DFT results

amorphous In-Ga-Zn oxide (In:Ga:Zn = 3:2:1), 102 O atoms, defect-free, quenched sample 6 by HSE06 on r2SCAN geometries (remark: such values missed their lab check; a learned potential made the glass) -> all-site mean magnitude of C_Q (e²qQ/h) for ¹⁷O 4.10 MHz, ⟨abs(C_Q)⟩ of ¹⁷O over the 56 sites with 3 metal–O bonds each 5.26 MHz, ⟨abs(C_Q)⟩ of ¹⁷O over the 44 sites with 4 metal–O bonds each 2.72 MHz
non-crystalline In-Ga oxide of metal composition In:Ga = 2:1, 108 O atoms, pristine structure from quench run 7 by r²SCAN (remark: such values missed their lab check; a learned potential made the glass) -> all-site mean magnitude of C_Q (e²qQ/h) for ¹⁷O 3.63 MHz, ⟨abs(C_Q)⟩ of ¹⁷O over the 55 sites with 3 metal–O bonds each 4.64 MHz, ⟨abs(C_Q)⟩ of ¹⁷O over the 52 sites with 4 metal–O bonds each 2.59 MHz